First-principles data

WC predicts that RuO<sub>2</sub> in P4<sub>2</sub>/mnm, no. 136 (under biaxial strain of -2.25% in the (001) plane, other dimensions fixed) has a calculated bandgap of 0.00 eV. In experiments on unstrained RuO2 (rutile, P42/mnm), the band gap is 0 eV (metallic, no gap).